Computed values

I41/amd Zr9S2(101) on Pbcn W2C(010) was studied in r2SCAN+rVV10, where its work of separation equals 5.07 J/m², its shortest distance across equals 2.20 Å and its contact potential equals -1.18 eV.
Within r2SCAN+rVV10, the cubic KBr (100)/cubic Rb2S (111) interface is found to have a work of separation of 0.23 J/m², a shortest distance across of 3.29 Å and an interface dipole of 1.04 eV.